crystal; symmetry; theory; result
InTiSe2; R-3m; DFT (r2SCAN); "ε″ (interband, 3 eV) 5.9; ε″ (interband, 5 eV) 8.7"
La2NiPd3Ga4; P-4m2; DFT (r2SCAN); "ε″ (interband, 0.5 eV) 91; ε″ (interband, 0.75 eV) 56; ε″ (interband, 1 eV) 37; ε″ (interband, 1.25 eV) 26; ε″ (interband, 1.5 eV) 18; ε″ (interband, 2 eV) 13"